First-principles data

MgZnO2 (P4/mmm, tetragonal) was studied in PBEsol, where its ΔE relative to the C2/m configuration equals -1.171 meV/atom.